Computed values

Compound, Symmetry, System, Theory, Remark, Specific surface energy [J/m²], observed
(0 0 1)-oriented tetragonal YAgTe₂ surface, P-42₁m, -, r2SCAN meta-GGA, -, 0.4, -
hcp Xe, P63/mmc, (10-13) surface, r²SCAN+rVV10, -, 0.1, -
(10-11)-oriented rhombohedral Li₃Ti₃V₅Co₈Ge₈ surface, R3m, spin-paired calculation, r2SCAN meta-GGA, -, 2.0, -
(1 1 2)-oriented orthorhombic HfNiP surface, Pnma, spin-paired calculation, r2SCAN meta-GGA, -, 1.8, -
A15 Mo3Pt, Pm-3n, (321) surface, r2SCAN meta-GGA, -, 2.9, -
Cs2SrBr4, Cmce, (100) surface, r2SCAN meta-GGA, -, 0.2, -
Ti2OsIr2Ge2, R3m, (11-20) surface, r2SCAN meta-GGA, -, 2.1, -
(0 0 1)-oriented monoclinic Ta₃Ir₁₂Ge₂ surface, Cm, -, r2SCAN meta-GGA, -, 0.6, -
(3 0 1)-oriented orthorhombic MnFe₂B surface, Pnma, -, r2SCAN meta-GGA, -, 2.5, -
(0 1 1)-oriented orthorhombic Fe₂O₃ surface, Pnnm, -, r2SCAN meta-GGA, -, 0.9, "Fe2O3 (haematite, R-3c): mean surface energy = 1.357 J/m² (surface free energy in vacuo)"
(10-17)-oriented rhombohedral Zr₅N₆ surface, R-3m, -, r2SCAN meta-GGA, -, 1.3, -
(0 1 0)-oriented monoclinic HgScAlSiO₆ surface, C2, -, r2SCAN meta-GGA, may be polar, 1.0, -
(1 3 1)-oriented orthorhombic NbPtAl surface, Cmcm, -, r2SCAN meta-GGA, -, 2.3, -
(1 3 1)-oriented orthorhombic PrRhGe₂ surface, Cmcm, -, r2SCAN meta-GGA, -, 1.1, -
(1 0 3)-oriented orthorhombic Pb₂InTe₂Br surface, Immm, -, r²SCAN+rVV10, -, 0.3, -
(2 1 1)-oriented tetragonal Cu₂PdMoTe₄ surface, P-42m, -, r2SCAN meta-GGA, may be polar, 0.6, -
RbZr2N3, P-3m1, (0001) surface, r2SCAN meta-GGA, may be polar, 2.0, -
(03-32)-oriented trigonal TlInTeO₆ surface, P321, -, r²SCAN+rVV10, -, 1.4, -
(1 0 -1)-oriented monoclinic AgCd₃InTeSe₄ surface, Cm, -, r²SCAN+rVV10, may be polar, 0.5, -
(3 1 0)-oriented orthorhombic TiRuO₄ surface, Cmmm, -, r2SCAN meta-GGA, -, 1.2, -
(0 2 1)-oriented orthorhombic Sc₃Ti₂Ge₃ surface, Pnma, -, r2SCAN meta-GGA, -, 1.4, -
(10-11)-oriented rhombohedral Ca₄Fe₁₄O₂₅ surface, R32, -, r²SCAN+U, -, 1.1, -
(2 0 1)-oriented monoclinic Rb₂Cu₂TeS surface, P2₁/m, -, r2SCAN meta-GGA, -, 0.2, -
In2Ru2O7, Fd-3m, (331) surface, r2SCAN meta-GGA, may be polar, 1.5, -